| Compound | Space group | System | Theory | Remark | Result | experimental value |
|---|---|---|---|---|---|---|
| ilmenite-type LiAsO3 | R-3 | - | PBEsol | - | computed widest gap in the density of states around EF 3.926 eV; computed E_LUMO − E_HOMO 3.926 eV | - |
| TiSi | Cmmm | (010) surface, 10.3 Å film | PBE | - | D(E) averaged from about 0.2 eV below to about 0.2 eV above EF 0.704 states/eV per atom | - |
| PbF₂(1 1 1) surface | Fm-3m | 17.0 Å thick | r2SCAN | - | conduction band minimum below the vacuum level 2.14 eV | - |
| ordered W₀.₅Mo₀.₅S₀.₇₅Se₁.₂₅ | P3m1 | - | PBE+D3(BJ) | - | lattice parameter a 3.229 angstrom; c-axis length 25.02 angstrom | - |
| ZrSeTe | P3m1 | sheet, 1 layer | BLYP | - | D(E) averaged from about 0.2 eV below to about 0.2 eV above EF 0.257 states/eV per atom | - |
| HfSiC₂ | R3m | Ga at the Si position, at a (0001) biaxial strain of +2.25% (ordered structure's axes), site fraction 1/7 | PBE | - | lattice parameter a 3.384 angstrom; c-axis length 16.59 angstrom; average distance from the dopant site to its 4 nearest neighbors 2.188 angstrom; ΔV/V (per-atom volumes) 0.019 % | - |
| Sb4Se3Te3 | C2/m | (010) surface, 8.3 Å film | WC | doubtful: it includes the strain energy of another functional's geometry | surface energy 0.46 J m⁻² | - |
| tetragonal CuZr₂ | - | - | LDA | - | D(E) averaged from about 0.4 eV below to about 0.4 eV above EF 0.708 states/eV per atom | - |
| ScInAl2O6 | Cm | - | MACE-MPA-0 (machine-learned potential) | doubtful: the cell and its end members may not have kept one structure | energy of mixing ΔE_mix (reference states: InAlO₃ and ScAlO₃, both in space group Cm) 12.42 meV/atom | - |
| HfPtGe₂ | Pmn2₁ | - | r2SCAN+rVV10 | - | D(E) averaged from about 0.2 eV below to about 0.2 eV above EF 0.357 states/eV per atom | - |
| hcp Pt(11-20) surface | - | 8.3 Å thick | PW91 | - | WF 5.31 eV | Pt (Fm-3m): work function = 5.3 eV (in vacuum) |
| LiCuS | P4₂/mmc | - | PBEsol | - | C13 55.87 GPa; C33 122.0 GPa; C44 44.54 GPa | - |